Relaxed structures from a DFT study of the gas-phase abstraction Ta(CH3)3Cl2 + H → Ta(CH2)(CH3)2Cl2 + H2

They can include metastable forms and fragments. Learned potentials proposed many of the starting structures.

The reactants' complex (3 C, 2 Cl, 10 H and 1 Ta atoms, doublet), relaxed in ωB97X-D3(BJ):
16
pbc="F F F"
Ta 0.221 -0.003 0.038
C 2.31 -0.056 0.503
H 2.745 0.94 0.305
H 2.81 -0.774 -0.17
H 2.512 -0.337 1.546
C -0.847 1.846 0.182
H -0.135 2.678 0.035
H -1.592 1.9 -0.631
H -1.356 1.976 1.148
C -0.73 -1.745 -0.765
H -1.482 -1.439 -1.513
H 0.03 -2.351 -1.289
H -1.215 -2.362 0.004
Cl 0.803 0.592 -2.139
Cl -0.351 -0.597 2.208
H -3.722 -0.269 0.537
